Task: estimate the r²SCAN+rVV10 result for the reaction P (adatom) + Ge (top layer) → P (top layer) + Ge (adatom) (an adatom's exchange into the top layer) on clean germanium (001) surface with a 2×1 reconstruction (2.56 nm² slab cell) (remark: not checked against measurements).
Answer: reaction energy -0.13 eV

Q: What does optB88-vdW//r²SCAN+rVV10 give for the reaction Ru(tmm)(CO)3 → Ru(tmm)(CO)2* + CO (Ru(tmm)(CO)3 = tricarbonyl(trimethylenemethane)ruthenium) at a full inhibitor layer of acetylacetone (enol) (bound by Hacac + OH* → C5H7O2* + H2O; 2.0 per nm²) on amorphous TiO2 with 4.1 OH/nm² (lateral cell area: 1.46 nm²) (remark: not checked against measurements; one patch of a glass that a learned potential made)?
A: The reaction energy (from the separated reactants to the adsorbed products) is 0.19 eV and the reaction energy (from the separated reactants to the separated products) is 0.48 eV.

Q: What does r²SCAN+rVV10 give for the etch step H(g) → H (on its neighbour Ge), with the surface's Ge-Ge parted (the first reaction of H• near the Ge-Ge back bond of (*Ge)2(*SiH)GeH) on (100)-(2×1) Si0.5Ge0.5 with one H on each dimer atom (lateral cell area of 1.22 nm²) (remark: not checked against measurements; one random arrangement of the alloy)?
A: The reaction energy (from the separated reactants to the product) is -1.03 eV.

Task: estimate the RPBE//rev-vdW-DF2 result for the elementary step SiCl3F* + * → SiCl3* + F* on TaSi2(10-12) with Si termination (remark: not checked against measurements).
Answer: reaction energy (each species adsorbed separately) -0.20 eV

Q: What does RPBE//rev-vdW-DF2 give for decomposition of adsorbed Ti(HI)(NH)I2 to adsorbed Ti(NH)I2 and adsorbed HI on N/Ti-terminated TiN(100) (remark: this method puts whole depositions too far uphill)?
A: The reaction energy (each species adsorbed separately) is -0.18 eV.

Q: What does r²SCAN+rVV10//rev-vdW-DF2 give for the elementary step cyclo[CH(SiCl3)CHCHCHCH]* ⟶ cyclo[CH(SiCl2)CHCHCHCH]* + Cl* on the Ni-terminated (100) facet of δ-Ni2Si in the cell setting b < a < c (remark: not checked against measurements)?
A: The reaction energy (each species adsorbed separately) is -1.31 eV.

Task: estimate the r²SCAN+rVV10 result for the reaction [C4H6O]H* + RuO4 → [C4H6O]ORuO2(OH)* at a full inhibitor layer of butanal (bound by butanal → C4H7O* + ½ H2; 3.8 per nm²) on bare Ru(0001) (1.57 nm² cell) (remark: not checked against measurements).
Answer: reaction energy (from the separated reactants to the adsorbed products) -2.44 eV

Q: What does rev-vdW-DF2 give for decomposition of adsorbed CH2C(O)CHNC to adsorbed CH2C(CH)O and adsorbed CN on the Cu(111) surface (remark: not checked against measurements)?
A: The reaction energy (each species adsorbed separately) is 0.40 eV.

Task: estimate the optB88-vdW//rev-vdW-DF2 result for the TiSi(210) surface reaction C2H4* → CH2CH* + H* (Si-terminated slab, cell edges b < c < a) (remark: not checked against measurements).
Answer: reaction energy (each species adsorbed separately) -0.14 eV

Task: estimate the RPBE//rev-vdW-DF2 result for the reaction cyclo[CH(SiH2)CHCHCHCH]* → (Cp)* + SiH2* on Si-terminated ZrSi2(021) (axes c < a < b) (remark: not checked against measurements).
Answer: reaction energy (each species adsorbed separately) -0.28 eV

Task: estimate the optB88-vdW//rev-vdW-DF2 result for CH* ⟶ C* + H* on NbSi2(10-12) with Si termination (remark: not checked against measurements).
Answer: reaction energy (each species adsorbed separately) 0.60 eV

Q: What does ωB97M-V//r²SCAN+rVV10 give for the reaction O-H* + Ru(tmm)(CO)3 → O-Ru(CO)3(tmm·H)* (Ru(tmm)(CO)3 = tricarbonyl(trimethylenemethane)ruthenium) on amorphous Al2O3 with 7.2 OH/nm² (lateral cell area: 1.11 nm²) (remark: not checked against measurements; one patch of a glass that a learned potential made; the slab has a lower form)?
A: The reaction energy (from the separated reactants to the adsorbed products) is -0.40 eV.

Task: estimate the RPBE//rev-vdW-DF2 result for the reaction CH3NH* → CH3* + NH* on Si/Ti-terminated C54-TiSi2(131) (axes a < b < c) (remark: not checked against measurements).
Answer: reaction energy (each species adsorbed separately) -0.74 eV

Task: estimate the rev-vdW-DF2//r²SCAN+rVV10 result for the reaction SiH2Cl* → SiHCl* + H* (decomposition of an adsorbed fragment; the group's H moves to a surface Si atom that is bonded to its site, and its Si atom bonds to a surface Si atom that is bonded to its site) at neighbouring atoms of two dimers in one row (Si-SiH2Cl and Si-Cl) on Si(001)-(2×1), bare except at the reaction site (2.36 nm² slab cell) (remark: not checked against measurements; a bare dimer is flat rather than buckled in some state).
Answer: reaction energy -0.10 eV

Task: estimate the r²SCAN+rVV10 result for the reaction N-H* + MoCp2H2 → N-MoH2(C5H5)* + CpH (MoCp2H2 = bis(cyclopentadienyl)dihydridomolybdenum) on AlN(0001) with 3/4 ML NH2 and 1/4 ML NH3 on the top-layer Al atoms (lateral cell area: 1.00 nm²) (remark: not checked against measurements; other bonds change too; the gaseous product is hardly bound there; the polar slab has an unscreened field).
Answer: reaction energy (from the separated reactants to the adsorbed products) 1.69 eV

Task: estimate the rev-vdW-DF2 result for the reaction cyclo[C(CHCH)CCCHCH]* → cyclo[C(CH)CCCHCH]* + CH* on Si-terminated NiSi2(111) (remark: not checked against measurements).
Answer: reaction energy (each species adsorbed separately) 1.34 eV

Q: What does rev-vdW-DF2 give for the reaction AlCpI* → Al(Cp)* + I* on Al-terminated Al3Ta(110) (remark: this method puts whole depositions too far uphill)?
A: The reaction energy (each species adsorbed separately) is 0.20 eV.

Q: What does PBE0-D3(BJ) on r²SCAN+rVV10 geometries give for the reaction Si-O + HBr → Si-Br + H-O of one molecule with one Si-O bond in glassy SiO2 (single typical site: bond length 1.62 Å, Si under attack with 4 O neighbors, departing O with 2 Si neighbors and a bond angle of 128°) (remark: the same calculation in r2SCAN+rVV10 missed its lab check on reaction energies; a learned potential made the glass)?
A: The reaction energy (from the free gas and the empty glass, negative if favourable) is 1.17 eV.

Q: What does rev-vdW-DF2//r²SCAN+rVV10 give for the reaction GeH4 → GeH3* + H* on bare Ge(100), with buckled dimers (p(2×2)) (1.28 nm² cell) (remark: not checked against measurements)?
A: The reaction energy (from the separated reactants to the adsorbed products) is -1.13 eV.

Q: What does rev-vdW-DF2 give for BOC(CH3)(CHC(CH3)(O))* → acac* + B* on the Rh(111) surface (acac: acetylacetonate) (remark: not checked against measurements)?
A: The reaction energy (each species adsorbed separately) is 1.02 eV.

Task: estimate the r²SCAN+rVV10//rev-vdW-DF2 result for the elementary step Si2H6* → SiH3SiH2* + H* on the Si termination of tetragonal MoSi2(112) at 7.3 nm⁻² O precoverage (simulation cell of 1.24 nm² in the surface plane) (remark: not checked against measurements; the surface itself rearranges; the layer rearranges into a lower form than its reference; the layer has a lower arrangement that the search missed; may include a further rebuilding of the surface).
Answer: reaction energy (each species adsorbed separately) -0.93 eV

Q: What does optB88-vdW//r²SCAN+rVV10 give for the reaction Mo(PhEt)2 → C16H19Mo* + H* (by C-H scission; Mo(PhEt)2 = bis(ethylbenzene)molybdenum) on clean Mo(110) (lateral cell area: 1.12 nm²) (remark: not checked against measurements; a structure isn't fully relaxed)?
A: The reaction energy (from the separated reactants to the adsorbed products, with the surface annealed) is -4.21 eV.

Task: estimate the r²SCAN+rVV10//rev-vdW-DF2 result for the reaction CH2CHCHCO* → CH2CHCH* + CO* on Ir(211) (remark: not checked against measurements).
Answer: reaction energy (each species adsorbed separately) -1.29 eV

Task: estimate the rev-vdW-DF2 result for the H-transfer step from adsorbed CHCH2OH to the Co(0001) surface, CHCH2OH* → CCH2OH* + H* (remark: not checked against measurements).
Answer: reaction energy (each species adsorbed separately) -0.35 eV

Task: estimate the rev-vdW-DF2 result for the elementary step Al(N(CH3)2)2I* → Al(N(CH3)2)2* + I* on the Al termination of θ-CuAl2(001) (remark: this method puts whole depositions too far uphill).
Answer: reaction energy (each species adsorbed separately) 0.33 eV

Q: What does optB88-vdW//rev-vdW-DF2 give for the reaction Co(tmeda)Cl2* + AlI3* → Co(tmeda)Cl* + AlClI3* on Al/Co-terminated CoAl(110) (tmeda: tetramethylethylenediamine) (remark: this method puts whole depositions too far uphill; an adsorbate has partly split)?
A: The reaction energy (each species adsorbed separately) is -0.02 eV.

Q: What does optB88-vdW//rev-vdW-DF2 give for the reaction Sc(N(CH3)2)* → Sc(CH3NCH2)* + H* on Al/Sc-terminated Al3Sc(111) (remark: this method puts whole depositions too far uphill)?
A: The reaction energy (each species adsorbed separately) is 0.01 eV.

Task: estimate the optB88-vdW//r²SCAN+rVV10 result for the reaction HfCp(NMe2)3 → C11H22HfN3* + H* (by C-H scission; HfCp(NMe2)3 = (cyclopentadienyl)tris(dimethylamido)hafnium) at a full inhibitor layer of benzaldehyde (bound by benzaldehyde → C7H5O* + ½ H2; 2.0 per nm²) on bare W(110) (1.48 nm² cell) (remark: not checked against measurements; a product has no bond to the surface, and might desorb).
Answer: reaction energy (from the separated reactants to the adsorbed products) -0.61 eV

Task: estimate the optB88-vdW//rev-vdW-DF2 result for Ir(C2H5)(CO)3* + H* → Ir(CO)3* + C2H6* on IrAl(110) (Al/Ir termination) (remark: this method puts whole depositions too far uphill).
Answer: reaction energy (each species adsorbed separately) -0.12 eV

Q: What does RPBE//rev-vdW-DF2 give for the elementary step RuCl(CO)2* + * → Ru(CO)2* + Cl* on RuAl(100) with Al termination (remark: this method puts whole depositions too far uphill)?
A: The reaction energy (each species adsorbed separately) is -0.52 eV.

Q: What does rev-vdW-DF2//r²SCAN+rVV10 give for the reaction B2H6(g) → BH3* + BH3(g) (dissociative adsorption; one BH3 stays on the Si atom) at the two atoms of one dimer (bare Si and bare Sb) on Si(001)-(2×1) with all other surface sites capped by H (2.36 nm² slab cell) (remark: not checked against measurements; other bonds change too; the surface rearranged as it relaxed)?
A: The reaction energy (from the separated reactants to the separated products) is 1.07 eV.

Task: estimate the RPBE//rev-vdW-DF2 result for the elementary step SiF2I* + * → SiFI* + F* on CoSi2(111) with Si termination (remark: not checked against measurements).
Answer: reaction energy (each species adsorbed separately) 0.32 eV